First-principles data

Compound; Symmetry; Case; Method; Result
Cu₂SiSe₂S; Cmc2₁; -; AMSET without the carriers' screening of phonons (r²SCAN's bands fitted to HSE06's, with spin-orbit coupling); "mobility of electrons at 600 K by AMSET 37 cm²/(V s); peak power factor with electrons at 600 K by AMSET 16.7 μW/(cm K²); Seebeck coefficient with 10¹⁹ electrons per cm³ at 600 K by AMSET -408 μV/K; peak figure of merit with electrons at 600 K for an assumed lattice 0.77; mobility of electrons at 600 K by AMSET along the second-best axis 33 cm²/(V s); rate at which polar phonons scatter electrons in the pure crystal at 600 K 56.7 per ps"
Bi₂TeS₂; R3m; -; AMSET without the carriers' screening of phonons (r²SCAN's bands fitted to HSE06's, with spin-orbit coupling); "mobility of electrons at 600 K by AMSET 56 cm²/(V s); peak power factor with electrons at 600 K by AMSET 4.1 μW/(cm K²); Seebeck coefficient with 10¹⁹ electrons per cm³ at 600 K by AMSET -203 μV/K; peak figure of merit with electrons at 600 K for an assumed lattice 0.19; mobility of electrons at 600 K by AMSET along the second-best axis 74 cm²/(V s); rate at which polar phonons scatter electrons in the pure crystal at 600 K 109.4 per ps"
Ag₂MgGeS₄; I4̄; -; AMSET without the carriers' screening of phonons (r²SCAN's bands fitted to HSE06's, with spin-orbit coupling); "mobility of electrons at 600 K by AMSET 68 cm²/(V s); peak power factor with electrons at 600 K by AMSET 4.1 μW/(cm K²); Seebeck coefficient with 10¹⁹ electrons per cm³ at 600 K by AMSET -210 μV/K; peak figure of merit with electrons at 600 K for an assumed lattice 0.21; mobility of electrons at 600 K by AMSET along the second-best axis 66 cm²/(V s); rate at which polar phonons scatter electrons in the pure crystal at 600 K 87.4 per ps"
In₃AsSe₆; P1̄; -; AMSET without the carriers' screening of phonons (r²SCAN's bands fitted to HSE06's, with spin-orbit coupling); "mobility of electrons at 600 K by AMSET 34 cm²/(V s); peak power factor with electrons at 600 K by AMSET 7.1 μW/(cm K²); Seebeck coefficient with 10¹⁹ electrons per cm³ at 600 K by AMSET -293 μV/K; peak figure of merit with electrons at 600 K for an assumed lattice 0.32; mobility of electrons at 600 K by AMSET along the second-best axis 34 cm²/(V s); rate at which polar phonons scatter electrons in the pure crystal at 600 K 145.5 per ps"
ZnInPS; R3m; -; AMSET without the carriers' screening of phonons (r²SCAN's bands fitted to HSE06's, with spin-orbit coupling); "mobility of electrons at 600 K by AMSET 140 cm²/(V s); peak power factor with electrons at 600 K by AMSET 4.9 μW/(cm K²); Seebeck coefficient with 10¹⁹ electrons per cm³ at 600 K by AMSET -171 μV/K; peak figure of merit with electrons at 600 K for an assumed lattice 0.24; mobility of electrons at 600 K by AMSET along the second-best axis 139 cm²/(V s); rate at which polar phonons scatter electrons in the pure crystal at 600 K 67.6 per ps"
CaAg₂SnS₄; P4̄2m; -; AMSET without the carriers' screening of phonons (r²SCAN's bands fitted to HSE06's, with spin-orbit coupling); "mobility of electrons at 600 K by AMSET 46 cm²/(V s); peak power factor with electrons at 600 K by AMSET 4.0 μW/(cm K²); Seebeck coefficient with 10¹⁹ electrons per cm³ at 600 K by AMSET -231 μV/K; peak figure of merit with electrons at 600 K for an assumed lattice 0.19; mobility of electrons at 600 K by AMSET along the second-best axis 45 cm²/(V s); rate at which polar phonons scatter electrons in the pure crystal at 600 K 113.4 per ps"
AgMgInSe₃; Cm; -; AMSET without the carriers' screening of phonons (r²SCAN's bands fitted to HSE06's, with spin-orbit coupling); "mobility of electrons at 600 K by AMSET 120 cm²/(V s); peak power factor with electrons at 600 K by AMSET 4.3 μW/(cm K²); Seebeck coefficient with 10¹⁹ electrons per cm³ at 600 K by AMSET -169 μV/K; peak figure of merit with electrons at 600 K for an assumed lattice 0.21; mobility of electrons at 600 K by AMSET along the second-best axis 117 cm²/(V s); rate at which polar phonons scatter electrons in the pure crystal at 600 K 81.4 per ps"
Sr5Cu2O8; I4/mmm; -; AMSET without the carriers' screening of phonons (r²SCAN's bands fitted to HSE06's, with spin-orbit coupling); "mobility of electrons at 600 K by AMSET 5 cm²/(V s); peak power factor with electrons at 600 K by AMSET 2.3 μW/(cm K²); Seebeck coefficient with 10¹⁹ electrons per cm³ at 600 K by AMSET -357 μV/K; peak figure of merit with electrons at 600 K for an assumed lattice 0.12; mobility of electrons at 600 K by AMSET along the second-best axis 7 cm²/(V s); rate at which polar phonons scatter electrons in the pure crystal at 600 K 434.3 per ps"
beta-GaO(OH); -; -; AMSET without the carriers' screening of phonons (r²SCAN's bands fitted to HSE06's, with spin-orbit coupling); "mobility of electrons at 600 K by AMSET 27 cm²/(V s); peak power factor with electrons at 600 K by AMSET 1.7 μW/(cm K²); Seebeck coefficient with 10¹⁹ electrons per cm³ at 600 K by AMSET -207 μV/K; peak figure of merit with electrons at 600 K for an assumed lattice 0.09; mobility of electrons at 600 K by AMSET along the second-best axis 28 cm²/(V s); rate at which polar phonons scatter electrons in the pure crystal at 600 K 178.1 per ps"
CuIn₃P₂S₂; Fmm2; temperature: 600, bands: hse06, carriers: electrons, doping: 19; AMSET without the carriers' screening of phonons (r²SCAN's bands fitted to HSE06's, with spin-orbit coupling); "mobility of electrons at 600 K by AMSET 310 cm²/(V s); mobility of electrons at 600 K by AMSET along the second-best axis 322 cm²/(V s); share of polar phonons in the pure crystal's scattering of electrons at 600 K 97 %; rate at which polar phonons scatter electrons in the pure crystal at 600 K 38.6 per ps; mobility with 10¹⁹ electrons per cm³ at 600 K by AMSET 203 cm²/(V s); conductivity with 10¹⁹ electrons per cm³ at 600 K by AMSET 324 S/cm"
SrAl₂SiO₃N₂; P2₁2₁2₁; -; AMSET without the carriers' screening of phonons (r²SCAN's bands fitted to HSE06's, with spin-orbit coupling); "mobility of electrons at 600 K by AMSET 11 cm²/(V s); peak power factor with electrons at 600 K by AMSET 1.5 μW/(cm K²); Seebeck coefficient with 10¹⁹ electrons per cm³ at 600 K by AMSET -252 μV/K; peak figure of merit with electrons at 600 K for an assumed lattice 0.08; mobility of electrons at 600 K by AMSET along the second-best axis 11 cm²/(V s); rate at which polar phonons scatter electrons in the pure crystal at 600 K 394.2 per ps"
chalcopyrite LiInSe₂; -; -; AMSET without the carriers' screening of phonons (r²SCAN's bands fitted to HSE06's, with spin-orbit coupling); "mobility of electrons at 600 K by AMSET 44 cm²/(V s); peak power factor with electrons at 600 K by AMSET 3.1 μW/(cm K²); Seebeck coefficient with 10¹⁹ electrons per cm³ at 600 K by AMSET -217 μV/K; peak figure of merit with electrons at 600 K for an assumed lattice 0.16; mobility of electrons at 600 K by AMSET along the second-best axis 44 cm²/(V s); rate at which polar phonons scatter electrons in the pure crystal at 600 K 138.7 per ps"